Computed values

Task: estimate the r2SCAN meta-GGA result for BaAg7FeV7F48 (C2/m).
Answer: volume 14.7 Å³ per atom